DFT results

* RuLuCa2O6 [C2/m]: vdW-DF-C09 largest on-site spin moment 1.713 Bohr magnetons
* HoNaRbKF6 [P4/nmm]: HSE06 largest on-site spin moment 3.928 Bohr magnetons
* FeCaSb2O6 [R3]: PBEsol+SOC largest on-site spin moment 3.633 Bohr magnetons, maximum on-site orbital magnetic moment (absolute value) 0.057 Bohr magnetons
* Cr2Sr2O5 [Pmmm]: GGA-PBEsol (remark: doubtful) largest on-site spin moment 2.195 Bohr magnetons
* Ta2CuO6 [P42/mnm]: GGA-PBEsol largest on-site spin moment 0.618 Bohr magnetons
* MnS2 [P-3m1]: HSE12s largest on-site spin moment 3.723 Bohr magnetons [expt.: MnS2 (pyrite, Pa-3): ordered moment = 5 μB (for Mn)]
* MnCu2I4 [Fmm2], at the lattice parameters of Cu2CoI4: HSE06 largest on-site spin moment 4.491 Bohr magnetons
* TaCoSi [F-43m], on the lattice of WCoSi: r²SCAN+rVV10 largest on-site spin moment 0.000 Bohr magnetons
* NaCrHfTe4 [Cm], spins alternating (010) planes: r²SCAN largest on-site spin moment 3.295 Bohr magnetons, E − E(FM start) -0.24 meV per Cr atom
* IrF4 [Fdd2], under biaxial strain of +1% in the (100) plane, other dimensions fixed: HSE06 largest on-site spin moment 0.738 Bohr magnetons
* O [P42/mnm], under an applied pressure of 4 GPa: SOGGA largest on-site spin moment 0.806 Bohr magnetons, median optical excitation energy 14.17 eV
* EuHCl [P4/nmm], +1% uniaxial strain parallel to [110]: r²SCAN largest on-site spin moment 6.806 Bohr magnetons, strain energy per atom 0.418 meV per atom, tension-positive uniaxial stress 0.714 GPa
* FeKO6I [P312], under an applied pressure of 5 GPa: r²SCAN largest on-site spin moment 1.793 Bohr magnetons
* VCoSb [F-43m], spins parallel: rVV10 largest on-site spin moment 1.045 Bohr magnetons
* VNbSe4 [Pm]: vdW-DF largest on-site spin moment 1.609 Bohr magnetons
* MnLi2SiSe4 [I-42m], biaxial ε_∥ = +1.5%, (001) plane: r²SCANh largest on-site spin moment 4.502 Bohr magnetons
* TaNb2Cr2N5 [Imm2]: HSE12 largest on-site spin moment 2.557 Bohr magnetons
* Y3Co3In [Cmcm]: GGA-PBEsol (remark: doubtful: two programs disagree under PBEsol) largest on-site spin moment 0.456 Bohr magnetons
* Ag4AuEr [F-43m]: GGA-PBEsol (remark: not the ground state) largest on-site spin moment 2.458 Bohr magnetons
* Mn2Mg2S3Se [R3m]: HSE06 (remark: not the ground state) largest on-site spin moment 4.519 Bohr magnetons
* half-Heusler PdErSb: HSE06 largest on-site spin moment 2.985 Bohr magnetons
* layered perovskite NiK2F4: GGA-PBEsol (remark: not the ground state) largest on-site spin moment 1.698 Bohr magnetons [expt.: ordered moment = 2 μB (NiK2F4 type, for Ni)]
* Al2V2K2O7 [Cm]: PBE+U largest on-site spin moment 1.840 Bohr magnetons
* IrAsO2F6 [Cmmm]: LDA largest on-site spin moment 1.133 Bohr magnetons